substitutional Cl on the O site in amorphous Ga-Zn-O (Ga:Zn = 1:1)
functional: HSE06 (relaxed in HSE06)
remark: a learned potential made the glass; not checked against measurements
O vacancy filling energy standard deviation across sites (½Cl2 as the source, initial charge 0, final charge +1, Fermi energy at the CBM): 0.46 eV
O vacancy filling energy standard deviation across sites (½Cl2 as the source, initial charge +2, final charge +1, Fermi energy at the CBM): 0.50 eV